| formula | space group | functional | formation energy [eV/atom] |
|---|---|---|---|
| CuGaHg₂S₂Se₂ | P1 | r²SCAN | -0.44 |